Simulation summary

Compound	Space group	System	Functional	Result
Na2LiTaNb2O6(10-10)	P6_3/mmc	-	r²SCAN	surface energy γ 1.7 J/m2
FeIn	P4/mmm	-	r²SCAN	rigidity modulus 55 GPa; Young's modulus (Y) 140 GPa
ZnAu2O4	C2/m	-	r²SCAN	formation energy per atom -0.6 eV per atom
NbSbO5	Cc	temperature: 300	HSE	κ_L along c at 300 K (HSE06, phonon BTE) 17.31 W/(m K)